DFT results

r²SCAN gives AgCuAl₄ [R-3m] (lattice fixed to that of RuCuAl₄) a computed energy gap of 0.00 eV. GGA-PBEsol gives ZrAuCu₂ [Pmm2] a density of states N(E) averaged over approximately E_F ± 0.2 eV of 0.524 states/eV per atom, an average Fermi velocity of 4.880 10⁵ m/s, an arithmetic mean of the Voigt and Reuss shear moduli of 40.18 GPa, a Hill-averaged Young's modulus of 110.6 GPa, an orientationally averaged unscreened plasma frequency of 5.057 eV and a direction-averaged ρλ of 10.99 10⁻¹⁶ Ω m². r²SCAN gives AgAl3As2Te2 [P-4m2] (+0.8% biaxial strain in the (100) plane) a lattice parameter c of 12.51 Å, a density ρ of 4.585 g/cm^3, a mean NN distance of 2.562 Å, a distance from silver to the closest atom in its first coordination shell of 2.787 Å, a longest Ag bond length in the first coordination shell of 2.792 Å and a strain along the (100) plane normal of -0.522 %. sX-LDA predicts that SnBi₂S₂Te₂ [R3m] (remark: doubtful: the gap is so narrow that the bands may be crossed or inverted) has a computed energy gap of 0.12 eV. r²SCAN-L predicts that Sn₂S₃Se [P-1] has a computed smallest direct gap of 1.170 eV. LDA gives TiRh₃ [Pm-3m] (remark: without LO-TO splitting) a top zone-centre optical mode of 232 cm^-1. r²SCAN+SOC gives ZrTiZn₂Si₄ [P4mm] a ΔE_f of -0.39 eV atom⁻¹. PBEsol+DMFT gives NbZr3Ga2 [Fmm2] a highest long-lived on-site d-electron moment in the paramagnetic (PM) phase of 0.114 μB, a maximum equal-time d-shell moment of 1.779 μB and a mass enhancement m*/m of 1.031. LDA gives Cd₃Zn₃S₅Se [P3m1] a computed smallest direct gap of 0.956 eV. PET-OMat-S (machine-learned potential) gives Pd3Ga2 [I4/mmm] a ΔE_f of -0.57 eV atom⁻¹. MACE-MPA-0 (machine-learned potential) gives MoNi₃ [Pm-3n] a ΔE_f of -0.01 eV atom⁻¹. r²SCAN predicts that AgHfPO₅ [C2/c] has a V/N of 13.1 Å^3/atom. rev-vdW-DF2 gives LiScNiSi [F-43m] (-1.2% biaxial strain in the (001) plane) (remark: without LO-TO splitting) a top zone-centre optical mode of 458 cm^-1. r²SCAN predicts that AgZnGe [F-43m] has a ΔE_f of 0.22 eV atom⁻¹. PET-MAD-S 1.6 (machine-learned potential) gives Mg₄Rh₄PbSi₃ [I4mm] a V/N of 17.4 Å^3/atom. HSE06 gives NaAlTe₂ [I-42d] a density ρ of 3.723 g/cm^3, a mean NN distance of 2.742 Å, an a-axis length of 7.095 Å, a lattice parameter c of 10.82 Å and an avg. NN distance at the Na site (4 neighbors) of 3.117 Å.